PBEsol run on Ga4SnSb2Se in I-42m finished: volume per atom = 27.6 Å³/atom
r2SCAN+SOC run on W₄PdSi₅ in P4/mmm, tetragonal finished: enthalpy of formation = 0.11 eV atom⁻¹
MS2 run on Ga2AlN3 in I-4m2, -2.25% biaxial strain in the (110) plane finished: volume per atom = 11.1 Å³/atom
r2SCAN+SOC run on ZnIn₄P₄Se in R3m, rhombohedral finished: calculated E_g^dir = 0.940 eV
HSE06 run on YCo2BSi in I4mm finished: compression modulus = 145 GPa
PBEsol run on Li₂TlPO₄ in I4̄2m, tetragonal finished: lowest Γ-point phonon frequency excluding acoustic modes (imaginary reported as negative) = 67.45 1/cm, direction-averaged optical dielectric constant = 3.747, isotropically averaged refractive index n(λ → ∞) = 1.936, n_e − n_o = -0.018
r2SCAN+rVV10+SOC run on GaB4As2P2Sb in P1 finished: volume per atom = 15.1 Å³/atom
PBEsol run on Pb₃Ge₂Se₂Te₃ in R3m, rhombohedral finished: enthalpy of formation = -0.31 eV atom⁻¹